DFT results

DFT-PBE run on TmFeNi3B4 (Pmn21, #31) finished: modulus of rigidity = 93.9 GPa, Young's modulus E = 247 GPa
r²SCAN+rVV10 run on SbAsS3 (Pnn2, #34) (remark: the crystal is unstable) finished: energy release (−ΔE) on reactive uptake of O2 = 4.01 eV per molecule
DFT-r2SCAN run on YAgS2 (R3m, #160) finished: theoretical band-gap energy = 2.0 eV
DFT-r2SCAN run on Zr2Ir2Sn (P4/mbm, #127) finished: net magnetic moment μ = 0.0 μ_B/atom